Calculations on B4BiAsSb2 [#38] ((001) in-plane biaxial strain of +1.6%) with evGW0@r²SCAN yield a computed energy band gap of 0.8 eV.
Calculations on Ti4TaC5 [#87] with r2SCAN meta-GGA yield a lattice parameter a of 6.889 Å, a unit-cell parameter c of 4.360 Å, a ρ of 6.942 g/cc, an average distance from each atom to its closest neighbor of 2.164 Å, a shortest Ti nearest-neighbour distance of 2.160 Å and a longest Ti bond length in the first coordination shell of 2.191 Å.
Calculations on K4CdCl6 [#167] with revM06 yield a computed lowest direct bandgap of 7.074 eV.
Calculations on RhPd3 [Pmmm] with DFT (PBEsol) yield a computed energy band gap of 0.0 eV.
Calculations on Hf5Fe [C2/m] with SG4 yield a density of states N(E) averaged over approximately E_F ± 0.2 eV of 1.072 states/eV per atom.
Calculations on Co2C [#60] with SevenNet-l3i5 (machine-learned potential) yield a modulus of rigidity (Hill average) of 45.94 GPa, an isotropic Young's modulus in the Voigt–Reuss–Hill (VRH) scheme of 129.8 GPa, a ν_VRH of 0.413, a polycrystalline longitudinal sound velocity of 6.310 km/s, a transverse wave speed c_T in a polycrystalline solid of 2.429 km/s and a θ_D from elastic constants of 390.9 K.
Calculations on Zr5O8 [#166] with MACE-MPA-0 (machine-learned potential) (remark: doubtful: it relaxed to a cell whose proportions differ from the given one's by over 8%; without LO-TO splitting) yield a highest optical phonon frequency at Γ of 490 1/cm.
Calculations on Hf2GeSiO8 [P-4m2] with PET-MAD-S 1.6+D3(BJ) (machine-learned potential) yield a V/N of 12 Å³/atom.